DFT results

* tin sulfide SnS₂ [P6₃/mmc]: MACE-MPA-0 (machine-learned potential) (remark: doubtful: it includes the strain energy of another functional's geometry) formation energy -0.10 eV/atom [measured: SnS2 (CdI2 type, P-3m1): formation enthalpy = -148 kJ/mol]
* Pd-Cd compound Pd₃Cd₇ [Im-3m]: PET-OMat-S (machine-learned potential) formation energy -0.20 eV/atom
* TiNi4Al [F-43m]: r²SCAN+rVV10 (remark: doubtful: it includes the strain energy of another functional's geometry) formation energy -0.40 eV/atom
* lithium tin oxide Li₂SnO₂ [P-3m1]: DFT-PBE (remark: doubtful: it includes the strain energy of another functional's geometry) formation energy -1.38 eV/atom
* wurtzite HgTe: PET-MAD-S 1.6 (machine-learned potential) formation energy -0.21 eV/atom [measured: HgTe (F-43m): formation enthalpy = -7.6 kcal/mol (298 K)]
* CuGaSSe [P-3m1]: PBE+D3(BJ) formation energy -0.20 eV/atom
* GeSnSe₄, two-dimensional (2D) nanosheet: DFT (LDA) (remark: doubtful: it includes the strain energy of another functional's geometry) formation energy -0.16 eV/atom
* indium zinc germanide In₂ZnGe [Cmcm]: SevenNet-0 (machine-learned potential) (remark: doubtful: it relaxed to a cell whose proportions differ from the given one's by over 8%) formation energy 0.09 eV/atom
* Ga₄TeSe₂S [P3m1], P3m1 order with 12% unlike pairs: r²SCAN+D4 (remark: doubtful: it includes the strain energy of another functional's geometry) formation energy -0.60 eV/atom
* Mg₃S₂Se [I-4m2]: MACE-MPA-0 (machine-learned potential) formation energy -1.36 eV/atom
* In₂Cu₂SSe₃ [C2]: MACE-MPA-0 (machine-learned potential) formation energy -0.46 eV/atom
* La-Mn-Ga compound LaMn₄Ga₈ [I4/mmm]: DFT-PBEsol formation energy -0.27 eV/atom
* CuMnV2S7 [C2]: DFT-PBE (remark: doubtful: it includes the strain energy of another functional's geometry) formation energy -0.46 eV/atom
* CoNi3GeSi [P3m1]: PET-OMat-S (machine-learned potential) formation energy -0.34 eV/atom
* PbCd2SeTe2 [Imm2]: SevenNet-0 (machine-learned potential) formation energy -0.47 eV/atom
* sodium copper magnesium telluride NaCuMgTe₂ [P-4m2]: DFT-PBEsol formation energy -0.43 eV/atom
* HgZn5Te6 [Cm]: DFT (r2SCAN) formation energy -0.50 eV/atom
* Pt2CoVSi4 [Pm]: PET-OMat-S (machine-learned potential) formation energy -0.50 eV/atom
* Pb6S5Se [P-3m1]: DFT (LDA) formation energy -0.60 eV/atom
* Ni-Cu compound NiCu₅ [P-3m1]: DFT (r2SCAN) (remark: doubtful: it includes the strain energy of another functional's geometry) formation energy 0.01 eV/atom
* Cu₂ClBr [P3m1]: SevenNet-l3i5 (machine-learned potential) formation energy -0.37 eV/atom
* Ga2Al4PAs5 [Cm]: PW91 formation energy -0.50 eV/atom
* Sr-Zr-Pt-Bi compound SrZrPt₂Bi₂ [R3m]: r²SCAN+rVV10 (remark: doubtful: it includes the strain energy of another functional's geometry) formation energy -0.87 eV/atom
* Hg5Se4Te [I-4m2]: DFT (r2SCAN) (remark: doubtful: it includes the strain energy of another functional's geometry) formation energy -0.22 eV/atom